Calculated properties

PBEsol ΔSCF on r2SCAN+rVV10 geometries predicts that a surface Hf atom (bonded to 3 O and 3 F, and to O of the adsorbate; 2.6 Å below the adsorbate-free surface's top heavy atom) beside intact adsorbed HCOOH on a-HfO$_2$ (6.7 F/nm²) (coverage 0.84 per nm²) (remark: its lab check passed, but had no case like this; one small patch, and a learned potential made the glass; the surface is metastable, as it has a lower form; at best metastable, as a reacted form is lower; a bond of the surface opens; less sure for a transition metal in a compound) has a Hf 4f7/2 core-level shift with respect to the substrate line of 0.61 eV. PBEsol ΔSCF on r2SCAN+rVV10 geometries predicts that a Hf atom (bonded to 6 C and 2 Cl, and to 2 O of the surface) of intact adsorbed HfCp2Cl2 on hydroxylated m-ZrO$_2$($\bar{1}$11) at a bridging OH coverage of 4.5 nm⁻² (coverage 0.75 per nm²) (remark: not checked against measurements; partly dissociated, with a bond stretched by over 18%; at best metastable, as a reacted form is lower; a bond of the surface opens; less sure for a transition metal in a compound) has a core-level Hf 4f7/2 binding-energy shift (relative to Hf bonded to 2 Cl and 10 C in gaseous HfCp2Cl2) of -1.02 eV.